DFT results

Formula	Space group	Method	Cohesive energy density (CED) from diffusion quantum Monte Carlo [eV/Å³]
tetragonal lithium scandium oxide	I4<sub>1</sub>/amd, no. 141	derived from r²SCAN and from diffusion Monte Carlo on cohesion (with LDA's fixed nodes)	0.595